{"formula": "GdFeO3-type BiRhO3", "xc": "HSE06", "theoretical direct gap Eg^dir [eV]": 1.98}
{"formula": "Rb2Hg3S4", "sg": "Ibam", "xc": "HSE06", "theoretical direct gap Eg^dir [eV]": 2.78}
{"formula": "BaHgTiSe4", "sg": "I-4", "xc": "HSE06", "theoretical direct gap Eg^dir [eV]": 1.13}
{"formula": "ScBr3 (scandium bromide)", "sg": "P63/mmc", "xc": "HSE06+D3", "theoretical direct gap Eg^dir [eV]": 3.13, "mass per unit volume [g/cc]": 3.55, "decomposition energy (negative if stable) [meV/atom]": 131, "experimental value": "ScBr3 (R-3): optical gap 3.5 eV (p to d band edge, approximate, optical absorption), density 3.91 g/cm³ (293 K)"}